HSE gives interstitial F in wurtzite BeO (P63mc) (charge -1) a distance from F to Be (the 3 nearest Be) of 1.58 Å, a stretching force constant between F and Be (the 3 nearest Be) of 6.3 eV/Å², a distance from F to O (the 3 nearest O) of 2.08 Å, a stretching force constant between F and O (the 3 nearest O) of 13.4 eV/Å², a distance from F to O (the 4th to 6th nearest O) of 2.10 Å and a stretching force constant between F and O (the 4th to 6th nearest O) of 12.3 eV/Å².